{"compound": "Ba2BiVO6", "space_group": "Cmc21", "method": "r2SCAN meta-GGA", "ρ [g/cm3]": 5.55, "energy relative to competing phases [meV per atom]": 44, "energy of cohesion [eV/atom]": 5.45}
{"compound": "Li2CuZn (1 1 0)", "space_group": "Fm-3m", "method": "r2SCAN meta-GGA", "specific surface energy [J m⁻²]": 0.8}
{"compound": "Ca11HfC24", "space_group": "C2/m", "method": "r²SCANh", "formation energy [eV/atom]": -0.1}
{"compound": "Al7As5Se3", "space_group": "Pmc21", "method": "r²SCAN+rVV10", "incompressibility [GPa]": 58}